HfSiO4 in I41/amd, vacancy of Hf, charge -4 by r²SCAN (remark: such values missed their lab check; the frozen core may make Si's shifts 10 to 20% too large) → initial-state Si 2p binding-energy shift from the perfect crystal (mean over 2 atoms 3.0 Å from the defect's centre) -1.68 eV, initial-state Si 2p binding-energy shift from the perfect crystal (mean over 2 atoms 3.6 Å from the defect's centre) -1.52 eV
Si(100)-(2×1), with one F on each dimer atom, etch step (*Si)2(*SiF)Si• + ClF3(g) → (*Si)2(*SiF)SiF + ClF2(g) (the dangling bond taking F from ClF3), 1.18 nm² cell by r²SCAN+rVV10 (remark: this method missed its lab check on barriers; no saddle was found; semilocal DFT tends to lower or remove radicals' barriers) → activation barrier (from the start of the path) 0.00 eV
(1 0 1)-oriented IrSi surface in #62, outer planes as cut: Ir2/Ir2/Si/Si at depths of 0.0/1.7/1.9/2.5 Å, axes: 5.6 × 3.3 × 6.3 Å by optB88-vdW//rev-vdW-DF2 (remark: not checked against measurements) → surface energy (at mid-range chemical potentials) 3.98 J/m2
HfF4 surface with (100) orientation, reaction Hf(CH3COO)2* + F* + CH3COOH(g) → Hf(CH3COO)3* + HF(g) at a top Hf atom (originally bonded to 6 F), cell area 1.52 nm² by r²SCAN+rVV10 (remark: not checked against measurements) → reaction energy of the ligand's uptake -0.40 eV
alpha-quartz SiO2 in P3221, interstitial F, charge 0, C1 symmetry, atom: the defect's F, with 1 Si as neighbours by RPBE at r²SCAN's lattice → single-atom (Einstein) wavenumber (stiffest axis, with all other atoms held) 557 cm-1
Ru(0001) (clean surface), Cl atom (bonded to 3 Ru of the surface) of reacted HCl (split into Cl (on Ru) and H (on Ru)), adsorbate coverage of 0.99 per nm² by r²SCAN+rVV10 (remark: other products may be lower) → shortest bond length Cl-Ru (to the surface) 2.46 Å, longest bond length Cl-Ru (to the surface) 2.48 Å, height above the adsorbate-free surface's top heavy atom 1.9 Å
OH⁺ + CrO + 2e⁻ fragmentation channel of gas-phase CrO(OH) under electron impact by CCSD(T)//ωB97X-D3(BJ) (remark: not checked against measurements; some of this molecule's thresholds have a large triples correction) → thermochemical threshold energy at 0 K 17.75 eV
NiAl in #221, V_Al–Ar complex, Ar adjacent to 8 Ni and 6 Al by PBEsol on rescaled r²SCAN geometries (remark: not checked against measurements; the small cell strains the interstitial, raising its energy; the lone vacancy reconstructs, with one Ni atom moved from its own site to a site of Al) → binding energy of interstitial Ar to the vacancy (positive if they attract, without zero-point energy) 5.24 eV, binding energy of interstitial Ar to the vacancy (positive if they attract, with zero-point energy from r2SCAN) 5.26 eV
N:Hf0.5Zr0.5O2 (antipolar Pbca, N on 9.38% of anion sites, compensating V_O on 4.69% of O sites), relaxed lattice parameters and positions (zero stress), one Hf16Zr16O55N6 SQS, no configurational averaging by PBEsol (remark: not checked against measurements; a more distorted form of the stress-free polar phase is lower) → energy relative to the polar Pca21 phase -16.4 meV per formula unit
the aqueous cleavage of the Si-O bond of Si(CH3)(OH)2-OSiH3 (a cluster model of a low-k organosilicate) by HF2⁻ with NH4⁺, 3 further explicit waters, etchant at 1 mol/L, its parts already together, associative path by LC-ωPBE-D3(BJ)/SMD//B3LYP-D4 (remark: this method missed its lab check) → Gibbs energy barrier at 25 °C (largest rise from the reactants or any minimum reached first) 75.5 kJ/mol, log10 of the Eyring rate per bond in s⁻¹ (25 °C, 1 mol/L of preassociated etchant) -0.4
interstitial H at the (211) twin boundary in θ-CuAl2, 1 solute atom per 0.74 nm² by PBEsol (remark: not checked against measurements) → Rice-Wang change in the work of separation per solute atom (negative if embrittling) (solute at its most stable site on either fracture surface) -0.52 eV
gas-phase reaction Zr(N(CH3)2)4 + HOSiH2OSiH2OH → Zr(OSiH2OSiH2OH)(N(CH3)2)3 + HN(CH3)2, path: proton relay through the neighboring OH; second reactant: a molecular model of a pair of neighbouring silanols; surface modeled: silica by ωB97X-D3(BJ) → activation entropy at 298 K and 1 bar (from separated reactants, singlet path) -243.6 J/(mol K), zero-point contribution to the activation enthalpy (from separated reactants, singlet path) 6.4 kJ/mol